When SrIn$_{5}$ [F-43m] is calculated with hybrid DFT (HSE06), the DOS within ~0.4 eV of E$_{F}$ is 0.487 states/eV per atom. When As substituting for O in CsK4CuO2Se [P4/mmm] (1 in 8) is calculated with r2SCAN+D3(BJ), the total spin moment m$_{s}$ of the cell is 1 Bohr magnetons and the max. atomic spin moment m$_{s}$ is 0.220 Bohr magnetons.